CaAg2GeS4 in I222, -0.75% uniaxial strain along [100] | hybrid DFT (HSE06) | longest Ca bond length in the first coordination shell 2.874 Å
tilasite (CaMgAsO4F), at 12 gigapascals | DFT (r2SCAN) | longest Ca bond length in the first coordination shell 2.546 Å | volume change -9.805 %
Ca2In3GaTe8 in Pm, +2.4% biaxial strain in the (010) plane | hybrid DFT (HSE06) | longest Ca bond length in the first coordination shell 3.691 Å | (010) out-of-plane strain -1.169 %
Ca2 Mg1 Pd2 in Immm, No. 71 | DFT (r2SCAN) | longest Ca bond length in the first coordination shell 3.764 Å
Ca4 Cl5 P1 in C2/m, No. 12, ε_[100] = +2%, uniaxial | DFT (r2SCAN) | longest Ca bond length in the first coordination shell 2.927 Å | mean transverse normal strain -0.352 %
CaO2 in Pna21, -2% biaxial strain in the (001) plane | DFT (r2SCAN) | longest Ca bond length in the first coordination shell 2.461 Å | (001) out-of-plane strain 1.935 %
Ba1 Ca1 Mo4 O8 in Amm2, No. 38 | DFT (r2SCAN) | longest Ca bond length in the first coordination shell 2.611 Å
Ca1 Ga1 Pt2 Sr1 in Imm2, No. 44, (010) in-plane biaxial strain of -1% | DFT (r2SCAN) | longest Ca bond length in the first coordination shell 3.701 Å | (010) out-of-plane strain 0.676 %
Ca1 Fe1 O1 S1 in P21, No. 4, (100) in-plane biaxial strain of -2.4% | hybrid DFT (HSE06) | longest Ca bond length in the first coordination shell 2.303 Å
Ca1 In4 La1 in Imm2, No. 44, ε_[100] = -1%, uniaxial | DFT (r2SCAN) | longest Ca bond length in the first coordination shell 3.466 Å | mean transverse normal strain 0.317 %